DFT results

With r²SCAN, we obtain for an In atom (bonded to 5 O; to 4 O without the defect; 3.32 Å from the defect) at interstitial H (charge -1; as H on metal; nearest metals Zn at 1.6 Å, In at 2.0 Å, Ga at 2.9 Å, Ga at 3.1 Å and In at 3.3 Å) in amorphous InGaZnO4 of low density (5.24 g/cm³) (remark: such values missed their lab check, which had only other elements; a learned potential made the glass; usually not the lowest form at this charge) a C_Q(¹¹⁵In) of 381 MHz and an asymmetry parameter of the nuclear quadrupole interaction of 0.60.